## In4SbAs3 in P-43m
DFT (LDA) results
remark: doubtful: it includes the strain energy of another functional's geometry
mixing energy relative to InAs and InSb in the F-43m structure: 16.97 meV per atom